Calculated properties

[optB88-vdW//rev-vdW-DF2] cyclo[CCH(O)CHCH2CHCH]_ads → cyclo[CCH(O)CHCHCHCH]_ads + H_ads at the iridium (211) surface (remark: not checked against measurements): ΔE_rxn (species adsorbed separately) = -0.30 eV
[optB88-vdW//rev-vdW-DF2] Al–Cl bond cleavage in Al(N(CH3)2)2Cl* to give Al(N(CH3)2)2* and Cl* on the Al-terminated (110) surface of Al3Ta (remark: this method puts whole depositions too far uphill): ΔE_rxn (species adsorbed separately) = 0.69 eV
[rev-vdW-DF2] the reaction BC* → B* + C* on Ni/Si-terminated NiSi(111) (remark: not checked against measurements; the surface itself rearranges): ΔE_rxn (species adsorbed separately) = 0.13 eV
[RPBE//r2SCAN+rVV10] otherwise uncovered silicon (001) surface with 2×1 periodicity, reaction SiHCl2* → SiCl2* + H* (decomposition of an adsorbed fragment; the group's H moves to a surface Si atom that is three or more bonds from its site, and its Si atom bonds to a surface Si atom that is two bonds from its site) at the two atoms of one dimer (Si-SiHCl2 and Si-H), surface cell area 2.36 nm² (remark: not checked against measurements): reaction energy = -0.71 eV
[RPBE//rev-vdW-DF2] CHNH2* dissociation to CNH2* + H* on the Al3Sc(111) surface exposing both Al and Sc (remark: not checked against measurements): ΔE_rxn (species adsorbed separately) = 0.55 eV
[RPBE//rev-vdW-DF2] CH3NCH* dissociation to CH3NC* + H* on the RhAl(110) surface exposing both Al and Rh (remark: not checked against measurements): ΔE_rxn (species adsorbed separately) = -0.34 eV
[rev-vdW-DF2] reaction Cu(cod)* → Cu* + cod* on Cu(111), cod: 1,5-cyclooctadiene (remark: this method puts whole depositions too far uphill): ΔE_rxn (species adsorbed separately) = 0.86 eV
[r2SCAN+rVV10] clean TiN (100) facet, reaction WCl5 → WCl4* + Cl* at a full inhibitor layer of acetic acid (bound by AcOH → C2H3O2* + ½ H2; 5.6 per nm²), 1.78 nm² surface unit cell (remark: not checked against measurements; a product has no bond to the surface, and might desorb): ΔE_r for forming the adsorbed products from the non-interacting reactants = 1.09 eV
[r2SCAN+rVV10] hydroxylated wurtzite ZnO(0001), with 5.6 bridging OH per nm², reaction O-ZnEt* + O → O-Zn(CH2CH2)* + OH (hydrogen abstraction by a radical; following O-H* + ZnEt2 → O-ZnEt* + C2H6; the grafted Zn is bonded to one O and one OH of the surface), 1.08 nm² cell (remark: not checked against measurements; charge probably enters the slab's conduction band, so it's sensitive to the k-mesh and method; the polar slab has an unscreened field): reaction energy after desorption of the gaseous product, relative to the separated reactants = -0.66 eV, reaction energy at the most stable site found, from separated reactants to separated products = -0.74 eV
[r2SCAN on r2SCAN+rVV10 geometries] organosilicate glass (SiCOH) with one methyl group to each Si (modelled as Si22C22O33H66), reaction Si-CH3 + H2 → Si-H + CH4 of one molecule with one Si-CH3 bond, at one 1.84 Å bond picked as typical, with the attacked Si bonded to 3 O and 1 C, and the leaving C to 3 H and 1 Si at angles of 111°, 111° and 111° to the bond (remark: the same calculation in r2SCAN+rVV10 missed its lab check on reaction energies; the glass is a bond-switching model): reaction energy ΔE (from the isolated molecule and bare glass, byproduct released as gas, negative if favorable) = -0.20 eV
[HSE06-D3(BJ)//r2SCAN+rVV10 with a ωB97M-V cluster correction] β-Si3N4(0001) terminated with 6.0 NH2 and 6.0 NH groups per nm², reaction N-SiH2I* + H → N-SiH2* + HI (ligand's removal by a hydrogen atom; following N-H* + SiH2I2 → N-SiH2I* + HI; the grafted Si is bonded to one NH of the surface), 1.50 nm² surface cell (remark: not checked against measurements): ΔE from infinitely separated reactants to infinitely separated products = 0.42 eV, ΔE (separated reactants → adsorbed products, before desorption) = 0.08 eV, desorption energy of the gas-phase product = 0.34 eV
[rev-vdW-DF2//r2SCAN+rVV10] Ru(0001) with 1.0 F per nm² on its terrace, etch step *RuOF + *F → RuOF2(g) (the Ru is an adatom, and takes F from the terrace), 1.01 nm² cell (remark: not checked against measurements; its electronic state is in doubt): ΔE_r for forming the adsorbed products, before they desorb = 0.15 eV
[optB88-vdW//r2SCAN+rVV10] α-cristobalite SiO2(101) with a surface OCH3 density of 4.9 nm⁻², reaction BuSH → SBu* + H* (by S-H scission, opening one of the surface's Si-O bonds; BuSH = butanethiol), 1.63 nm² surface unit cell (remark: not checked against measurements): reaction energy from the separated reactants to the adsorbed products, with the surface annealed = 0.96 eV
[r2SCAN+rVV10//rev-vdW-DF2] decomposition of adsorbed SiI2(CH3)2 to adsorbed SiI2CH3 and adsorbed CH3 on the Mo(110) surface (remark: not checked against measurements): ΔE_rxn (species adsorbed separately) = -0.40 eV
[r2SCAN+rVV10] Nb(110) whose terrace holds 0.8 Cl atoms per nm², etch step *NbCl2 + *Cl → NbCl3(g) (the Nb is an adatom, and takes Cl from the terrace), surface unit cell of 1.23 nm² (remark: not checked against measurements; the open-shell product is less sure): reaction energy including product desorption = 6.06 eV, product desorption energy = 5.46 eV, desorption energy of the gas-phase product from its most stable adsorbed configuration found = 5.66 eV
[r2SCAN+rVV10//rev-vdW-DF2] TaNI(a) → TaI(a) + N(a) step on an ε-TaN(10-11) slab terminated by N (remark: this method puts whole depositions too far uphill): ΔE_rxn (species adsorbed separately) = 1.04 eV
[RPBE//rev-vdW-DF2] reaction Mo(N(CH3)2)N* + H* → MoN* + HN(CH3)2* on Mo/N-terminated β-Mo2N(001) (remark: this method puts whole depositions too far uphill): ΔE_rxn (species adsorbed separately) = 0.77 eV
[rev-vdW-DF2 on r2SCAN+rVV10 geometries] Si30C10O55H30 model of organosilicate glass (SiCOH) with a methyl-to-silicon ratio of 1:3, reaction Si-O + HCl → Si-Cl + H-O of one molecule with one Si-O bond, at one 1.63 Å bond in a bridge with Si–O–Si angle 151°, chosen for an energetically low product, nearest neighbours 3 O and 1 C for the attacked Si and 2 Si for the leaving O (remark: the same calculation in r2SCAN+rVV10 missed its lab check on reaction energies; the glass is a bond-switching model): reaction energy ΔE referenced to the isolated molecule and the bare glass, negative if favorable = -0.35 eV
[RPBE//rev-vdW-DF2] H abstraction from adsorbed cyclo[CCH2CH2CHCHCH2CH2CH] giving adsorbed cyclo[CCH2CH2CHCHCHCH2CH] and adsorbed H on Al-terminated θ-CuAl2(001) (remark: not checked against measurements): ΔE_rxn (species adsorbed separately) = 0.36 eV
[ωB97M-V//r2SCAN+rVV10] GaN(0001) surface terminated by OH on three quarters of the top Ga and by H2O on the remaining quarter, reaction SiMe3(NMe2) → SiC5H15N(H)* (in which the surface's O-H bond parts, with what it took from the surface in brackets; SiMe3(NMe2) = (dimethylamino)trimethylsilane), 1.05 nm² surface unit cell (remark: not checked against measurements; the polar slab has an unscreened field; the slab has a lower form): ΔE_r for forming the adsorbed products from the non-interacting reactants = -0.88 eV
[RPBE//rev-vdW-DF2] reaction Rh(hfac)(CO)2* → Rh(CF3C(O)CC(CF3)O)(CO)2* + H* on Rh(211), hfac: hexafluoroacetylacetonate (remark: this method puts whole depositions too far uphill): ΔE_rxn (species adsorbed separately) = -0.29 eV
[r2SCAN+rVV10] H-precovered 4H-SiC(000-1) surface with bilayer steps, bare only where the reaction needs open sites, reaction BH3(g) → BH2* + H* (dissociative adsorption) at two neighbouring atoms of a step's edge (bare Si and bare Si), surface cell area 2.62 nm² (remark: not checked against measurements; a structure isn't fully relaxed; its electronic state is in doubt): energy of the product relative to the separated reactants = -2.57 eV
[RPBE//r2SCAN+rVV10] bare C54-TiSi2(001), reaction Mo(MeCp)(CO)2(NO) → O* + C8H7MoNO2* (Mo(MeCp)(CO)2(NO) = dicarbonyl(methylcyclopentadienyl)(nitrosyl)molybdenum), 1.57 nm² cell (remark: not checked against measurements; other bonds change too; the slab has a lower form): reaction energy from the separated reactants to the adsorbed products, with the surface annealed = -4.03 eV
[r2SCAN+rVV10//rev-vdW-DF2] reaction Mo(N(CH3)2)4* → Mo(N(CH3)2)3* + N(CH3)2* on Si-terminated tetragonal MoSi2(112) (remark: this method puts whole depositions too far uphill): ΔE_rxn (species adsorbed separately) = -4.15 eV